Simulation summary

Formula  Space group  System  Functional  Volume [Å³/atom]
monoclinic Zn4SeTe2S  #8  -0.8% uniaxial deformation along [001]  Stillinger-Weber (force field)  24.8